First-principles data

intermetallic LaSn (Cmcm, orthorhombic) (r²SCAN meta-GGA geometry, axes labelled b, a, c from longest to shortest) was studied in PBEsol + Boltzmann transport with a constant mean free path (remark: not checked against measurements), where its transverse orbital magnetoresistance ratio averaged over three axes for field times mean free path of 100 T nm equals 1.2 %, its transverse orbital magnetoresistance ratio averaged over three axes for field times mean free path of 1000 T nm equals 41 %, its three-axis-averaged longitudinal orbital magnetoresistance at Bλ = 100 T·nm equals 0.56 % and its three-axis-averaged longitudinal orbital magnetoresistance at Bλ = 1000 T·nm equals 24 %.